First-principles data

AlBN2 [R3m], (11-20) surface, 4.3 Å film by GW (G₀W₀@r2SCAN) → calculated energy band gap 3.38 eV
Sn4OF6(001) surface [P2_12_12_1, orthorhombic], 8.0 Å film by HISS+SOC → calculated energy band gap 4.96 eV
CaRhSi(100) surface [P4/nmm, tetragonal], 14.3 Å film by HSE06 → calculated energy band gap 0.00 eV
Mg2ZrO4(010) surface [C2/m, monoclinic], 6.6 Å film by MVS → calculated energy band gap 4.14 eV